gas-phase reaction BF → B + F
functional: PBE0-D3(BJ)
d(B-F) to the leaving ligand in the reactant: 1.263 Å
cumulative Wiberg-Mayer bond order of the leaving ligand to the remaining fragment: 1.27
relaxed force constant of the breaking bond: 820 N/m
QTAIM charge of the leaving ligand in the reactant: -0.90 e
unrelaxed electronic dissociation energy: 749 kJ/mol